r²SCAN+rVV10 gives the reaction SiH3CH3(g) → SiH3* + CH3* (dissociative adsorption; SiH3 goes to the Sn atom and CH3 to the Ge atom) at the two atoms of one dimer (bare Ge and bare Sn) on H/Ge(001)-(2×1), H-covered everywhere but the reaction site (2.56 nm² cell) a zero-point correction to E_ads before reaction of 0.02 eV.

r²SCAN+rVV10 gives the reaction Ga(CH3)3(g) → Ga(CH3)2* + CH3* (dissociative adsorption; Ga(CH3)2 goes to the As atom and CH3 to the In atom) at two bonded surface atoms (bare In and bare As) on clean (110) face of GaAs (1.35 nm² cell) (remark: the adsorbed state is at another site) a zero-point correction to E_ads before reaction of 0.03 eV.

r²SCAN+rVV10 gives the etch step F2(g) → F (on a further H) + F (on a further N), with the surface's N-H parted, which frees HF (the first reaction of F2 near the Si-N back bond of (*N)3SiF) on Si3N4 (amorphous, surface F: 4.3 nm⁻², surface NH: 4.3 nm⁻²) (near the site: one N that starts bonded to Si at 1.74, Si at 1.77 and Si at 1.79 Å, 1.16 nm² cell) (remark: one patch of a glass that a learned potential made; one site of one small amorphous model; the surface is metastable, as it has a lower form) a ΔZPE for reactant adsorption of 0.01 eV.

r²SCAN+rVV10 predicts that the etch step (*Si)(*SiF)2SiF + Cl2(g) → (*Si)(*SiF)SiClF + *SiClF (Cl2 breaking the Si-Si chain bond) on Si(110) surface with each topmost Si atom bonded to one F atom (1.25 nm² cell) has a ΔZPE for reactant adsorption of 0.02 eV and a vibrational zero-point correction to the product energy with respect to the infinitely separated reactants of 0.06 eV.

r²SCAN+rVV10 predicts that the reaction GeH4(g) → GeH3* + H* (dissociative adsorption; GeH3 goes to the Al adatom and H to the N rest atom) at an adatom and the nearest rest atom (bare Al and bare N) on clean AlN(000-1)-(2×2) surface with Al adatoms (1.00 nm² cell) has a zero-point correction to E_ads before reaction of 0.04 eV.

r²SCAN+rVV10 predicts that the ligand transfer F* + GeCl4 → Cl* + GeFCl3, which hands Cl to a top Mg atom (originally bonded to 5 F) on MgF2(110) (1.58 nm² cell) has a ΔZPE of adsorption before reaction of 0 eV.

r²SCAN+rVV10 gives the reaction O-AlMeCl* + O3 → O-AlCl(OOOMe)* (oxidant's insertion; following O-H* + AlMe2Cl → O-AlMeCl* + CH4; the grafted Al is bonded to one O and one OH of the surface) on α-cristobalite SiO2(101) with 4.9 single silanols per nm² (1.63 nm² cell) a zero-point correction to E_ads before reaction of 0.03 eV and a ΔE_ZPE of the product state, referenced to the separated reactants of 0.18 eV.

r²SCAN+rVV10 gives the reaction C3H8(g) → CH(CH3)2* + H* (dissociative adsorption; CH(CH3)2 goes to the In atom and H to the N atom) at two bonded surface atoms (bare In and bare N) on clean InN(10-10) (1.61 nm² cell) a zero-point correction to E_ads before reaction of 0.02 eV and a ΔE_ZPE of the product state, referenced to the separated reactants of 0.01 eV.